| Crystal | System | Theory | Remark | Shift of the vacuum level from the unmodified surface, relative to the potential deep in the slab [eV] |
|---|---|---|---|---|
| Si(110), with one H on each top Si atom, after replacing 0.8 H per nm² by Br | 1.25 nm² cell | HSE06//r2SCAN+rVV10 | r2SCAN+rVV10 missed its lab check on level shifts | 0.18 |
| initially bare monoclinic HfO2(-111), after replacing 0.8 O per nm² by S | 1.31 nm² cell | RPBE//r2SCAN+rVV10 | - | 0.25 |
| rearranged form of fluorinated rutile TiO2(110), with terminal F and bridging F, after replacing 5.2 O per nm² by 2 F each | 1.15 nm² cell | HSE06//r2SCAN+rVV10 | a rebuilt layer, which a real surface needn't reach; sensitive to the slab's thickness | 0.44 |